Simulation summary

Crystal; Symmetry; Theory; Theoretical band gap E_g [eV]
Ba(BF4)(PF6); P-62m, no. 189; hybrid DFT (HSE06); 10.0